| compound | space group | system | method | ionization energy [eV] |
|---|---|---|---|---|
| ordered Sn0.5Ge0.5Sb2Te4 | P2/m, #10 | two-dimensional crystal, 2 layers | optB86b-vdW | 4.8 |
| lead tin sulfide PbSnS2 | Amm2, #38 | (010)-oriented surface, 4.1 Å film | r²SCAN | 5.3 |